With DFT-r2SCAN, we obtain for Eu2HgO4 (C2/m) a modulus of elasticity in shear of 23 GPa and an elastic modulus of 59 GPa.
Calculations on SrCa2Ga6 (P6/mmm, No. 191) with DFT-r2SCAN yield a modulus of elasticity in shear of 35 GPa and an elastic modulus of 86 GPa.
With DFT-r2SCAN, we obtain for Pt3Si (Pnma) a modulus of elasticity in shear of 48 GPa and an elastic modulus of 135 GPa.
With r2SCAN+rVV10, we obtain for ScInTeSe (R3m) a modulus of elasticity in shear of 25.2 GPa and an elastic modulus of 63 GPa.
With DFT-r2SCAN, we obtain for LuPt2O4 (I41/a, No. 88) a modulus of elasticity in shear of 74 GPa and an elastic modulus of 197 GPa.
Calculations on RbCd4As3 (P4/mmm) with r2SCAN+rVV10 yield a modulus of elasticity in shear of 15.4 GPa and an elastic modulus of 39.9 GPa.
Calculations on YAlF6 (Fm-3m, No. 225) (ISPIN = 1) with DFT-PBE yield a modulus of elasticity in shear of 41 GPa and an elastic modulus of 108 GPa.
With DFT-PBE, we obtain for Al4O3(AsO4)2 (P-1, No. 2) a modulus of elasticity in shear of 84.1 GPa and an elastic modulus of 209 GPa.
With DFT-r2SCAN, we obtain for ullmannite-type IrSbSe a modulus of elasticity in shear of 90 GPa and an elastic modulus of 223 GPa.
Calculations on Ni2BO4 (Fd-3m, No. 227) with DFT-r2SCAN yield a modulus of elasticity in shear of 77 GPa and an elastic modulus of 211 GPa.
With DFT-r2SCAN, we obtain for NbNiB (Pnma, No. 62) a modulus of elasticity in shear of 171 GPa and an elastic modulus of 424 GPa.
Calculations on Sr2P2S6 (P21/c) with DFT-r2SCAN yield a modulus of elasticity in shear of 17 GPa and an elastic modulus of 43 GPa.
With DFT-r2SCAN, we obtain for NaBaOs2O6 (P4/mmm) a modulus of elasticity in shear of 86 GPa and an elastic modulus of 225 GPa.
Calculations on Tl2C6S (R-3m) with r2SCAN+rVV10 yield a modulus of elasticity in shear of 40 GPa and an elastic modulus of 100 GPa.
Calculations on HfNbCr4 (F-43m, No. 216) with DFT-r2SCAN yield a modulus of elasticity in shear of 80 GPa and an elastic modulus of 215 GPa.
With DFT-r2SCAN, we obtain for ZnIr2S4 (Fd-3m, No. 227) a modulus of elasticity in shear of 55 GPa and an elastic modulus of 144 GPa.
With r2SCAN+rVV10, we obtain for K2LaIO6 (Fm-3m) a modulus of elasticity in shear of 60 GPa and an elastic modulus of 154 GPa.
Measurements on Ni2Si (Pnma) find a Young's modulus of 160.88 GPa. With DFT-r2SCAN, we obtain for dinickel silicide (Ni2Si) (P-62m, No. 189) a modulus of elasticity in shear of 78.6 GPa and an elastic modulus of 210 GPa.
Calculations on antiperovskite Lu3InN with DFT-r2SCAN yield a modulus of elasticity in shear of 79.6 GPa and an elastic modulus of 190 GPa.
Calculations on RbKPtC2 (P-3m1, No. 164) with r2SCAN+rVV10 yield a modulus of elasticity in shear of 19 GPa and an elastic modulus of 49 GPa.
With DFT-r2SCAN, we obtain for MgNbVB6 (P-6m2, No. 187) a modulus of elasticity in shear of 228 GPa and an elastic modulus of 522 GPa.
With DFT-r2SCAN, we obtain for NbCoB (P4/nmm, No. 129) a modulus of elasticity in shear of 164 GPa and an elastic modulus of 407 GPa.
Calculations on YRh6SnB2 (Fm-3m, No. 225) with DFT-r2SCAN yield a modulus of elasticity in shear of 84 GPa and an elastic modulus of 221 GPa.
Calculations on Hf2(CN2)N2 (Immm, No. 71) with DFT-r2SCAN yield a modulus of elasticity in shear of 36 GPa and an elastic modulus of 101 GPa.